Simulation summary

ωB97X-D3(BJ) predicts that the oxidative addition Ir(CH₂CHCH₂)(CO)₂(g) + SiH₂Cl₂(g) → IrH(CH₂CHCH₂)(SiHCl₂)(CO)₂(g) has a q(Ir) (Hirshfeld, product) of 0.05 e.

ωB97X-D3(BJ) predicts that the gas-phase oxidative addition IrCl3 + NH3 → IrH(NH2)Cl3 (remark: a ground state's spin is unsure) has a q(Ir) (Hirshfeld, product) of 0.38 e.